Calculations on electrons in TlLuS2 (R-3m) with HSE06 + SOC yield a Seebeck coefficient at 300 K (doping 1e+18 per cm³) of -559 μV/K, a Seebeck coefficient at 300 K (doping 1e+19 per cm³) of -362 μV/K, a Seebeck coefficient at 300 K (doping 1e+20 per cm³) of -174 μV/K and a Seebeck coefficient at 300 K (doping 1e+21 per cm³) of -48 μV/K.
With DFT (r2SCAN), we obtain for ZnPt(CN)4 (P42/mcm) (remark: without LO-TO splitting) a top optical phonon of 2293 cm⁻¹.
With r²SCAN+U, we obtain for Ni2NbBO6 (Pnma) (at 600 K) a cubic forces at classical thermal displacements percent of harmonic of 19, a four phonon percent of heat carrying phonons scattering of 7 and a tunnelling percent of conductivity of 15.
Calculations on L21 InAu2Y with PBEsol + SOC yield a superconducting gap of 0.32 meV, a gap spread of 60 %, a London penetration depth of 44 nm, a coherence length of 300 nm, a Sommerfeld coefficient with phonon enhancement of 7.2 mJ/(K² mol of formula units) and a states of both spins at Fermi level of 0.42 per eV per atom.
Calculations on KHoC2O6 (C2/c) with DFT (r2SCAN) yield an energy of formation of -2.3 eV per atom.
With DFT (r2SCAN), we obtain for KZn(CO3)F (P-6c2) (remark: signs depend on the cell's orientation) an electrons' part of the Pockels coefficient (r22) of -0.59 pm/V.
With PBEsol on HSE06 bands, we obtain for conduction-band electrons in indium monosulfide (InS) (Pnnm) a density of states mass of all valleys at 300 K of 0.67 m_e, an effective density of states at 300 K of 1.4 ×10¹⁹ per cm³, a modelled Seebeck coefficient at 1e18 per cm3 at 300 K of -400 μV/K, a modelled highest power factor at 300 K of 6.4 μW/(cm K²), an electronic permittivity of 7.70 and a static permittivity of 14.0.
With DFT (r2SCAN), we obtain for Al3Cu2PtZr3 (P-62m) a plasma energy of 2.6 eV, a root mean square Fermi speed of 0.32 ×10⁶ m/s, a coupling weighted logarithmic mean phonon energy of 18 meV, a coupling weighted root mean square phonon energy of 20 meV, a lambda times mean square phonon energy of 110 meV² and a phonon energy below which half of lambda lies of 18 meV.
With r²SCAN+rVV10 and r²SCAN, we obtain for GaLaSe2 (Cm) a largest longitudinal e of 0.40 C/m², a largest longitudinal d of 4.1 pC/N, a largest shear d of 8.4 pC/N, a size of hydrostatic d of 0.8 pC/N, a largest longitudinal g of 26.4 mV m/N and a largest thickness coupling k2 of 0.7 %.
Calculations on PrHg (Pm-3m) with DFT (r2SCAN) yield a highest phonon frequency of 117 cm-1, a mean phonon frequency of 67 cm-1, a Debye temperature of the mean phonon frequency of 129 K, a widest phonon gap of 0 cm-1, a zero point energy of 12.5 meV/atom and an isochoric specific heat at 298 K of 0.145 J/(g K).
With DFT (r2SCAN), we obtain for BaP8 (P-1) a volume of 23 Å³ per atom.
With DFT (r2SCAN), we obtain for Li2GeF6 (P321) a largest longitudinal e of 0.06 C/m², a largest longitudinal d of 1.0 pC/N, a largest shear d of 4.2 pC/N, a size of hydrostatic d of 0.0 pC/N, a largest longitudinal g of 17.0 mV m/N and a largest thickness coupling k2 of 0.1 %.
Calculations on SrIn2SnO6 (R-3) (at 300 K) with DFT (r2SCAN) yield a cubic forces at classical thermal displacements percent of harmonic of 16, a four phonon percent of heat carrying phonons scattering of 4 and a tunnelling percent of conductivity of 2.
Calculations on Y2CuS2O14Te2 (P-1) (at 300 K) with DFT (r2SCAN) yield a lattice thermal conductivity (a) of 2.8 W/(m K), a lattice thermal conductivity (b) of 1.9 W/(m K) and a lattice thermal conductivity (c) of 2.1 W/(m K).
Calculations on TaAg3Te4 (P-43m) with r²SCAN+rVV10 yield an energy above hull of 0.0 meV/atom, a cohesive energy of 3.70 eV/atom, a density of 6.57 g/cm³ and a formation energy with spin-orbit coupling of -0.209 eV/atom.
With DFT (r2SCAN), we obtain for W2InCuO8 (C2/c) a rms displacement along one axis at 0 K (Cu) of 0.049 Å, a rms displacement along one axis at 0 K (In) of 0.033 Å, a rms displacement along one axis at 0 K (W) of 0.028 Å and a rms displacement along one axis at 0 K (O) of 0.055 Å.
With DFT (r2SCAN), we obtain for the Te 3d XPS peak of ordered GeTe0.5Se0.5 (Pm) (reference: NiTe2, in space group 164) a binding energy from the Fermi level of 573.16 eV, a binding energy shift of 0.54 eV, an initial state part of the shift of -0.10 eV and a screening part of the shift of 0.64 eV.
With r²SCAN+rVV10, we obtain for ordered Mg0.8Zn0.2Se (R3m) (at 300 K) a frequency below which heat is carried (50%) of 54 cm-1 and a frequency below which heat is carried (90%) of 100 cm-1.
With DFT (r2SCAN), we obtain for yttrium oxyorthogermanate (Y2GeO5) (C2/c) (at 300 K) a frequency below which heat is carried (50%) of 55 cm-1 and a frequency below which heat is carried (90%) of 178 cm-1.
With r²SCAN+U, we obtain for TiPdNi2O6 (R3) (remark: without LO-TO splitting) a top optical phonon of 698 cm⁻¹.
Calculations on SnCdAg2Te3S (Cm) with HSE06 + SOC yield a undoped Seebeck coefficient (third, 300 K) of -876 μV/K, a undoped Seebeck coefficient (third, 600 K) of -493 μV/K and a undoped Seebeck coefficient (third, 900 K) of -356 μV/K.
With DFT (r2SCAN), we obtain for Sr6InRu2O12 (C2/m) (remark: has imaginary modes; may be too low, without LO-TO splitting) a highest phonon frequency of 792 cm-1.
Calculations on nickel metavanadate (NiV2O6) (P-1) with r²SCAN+U yield a vibrational free energy (50 K) of 77 meV/atom, a vibrational free energy (100 K) of 76 meV/atom, a vibrational free energy (200 K) of 69 meV/atom, a vibrational free energy (298 K) of 55 meV/atom, a vibrational free energy (600 K) of -22 meV/atom and a vibrational free energy (1000 K) of -178 meV/atom.
With r²SCAN + SOC, we obtain for PdPt3Se8 (R-3m) (remark: The undoped crystal's own electrons and holes change the coefficient by 10 μV/K or more up to 10²⁰ per cm³ at 300 K, up to 10²⁰ at 600 K and up to 10²¹ at 900 K, and the second set's often at heavier doping and lower temperature too. Those values, of which some even have their sign reversed, hang on the overlap, and on giving electrons and holes the same relaxation time. r2SCAN can close a real gap. HSE06 gives these bands a gap of 0.06 eV) a undoped Seebeck coefficient with scattering by density of states (300 K) of -77 μV/K, a undoped Seebeck coefficient with scattering by density of states (600 K) of -66 μV/K and a undoped Seebeck coefficient with scattering by density of states (900 K) of -57 μV/K.